Simulation summary

## K2 O7 Si2 Sn2 in P-3m1
r²SCAN results
effective mass of conduction electrons within the a–b plane: 0.44 m0
electron effective mass m_e* along the c direction: 1.2 m0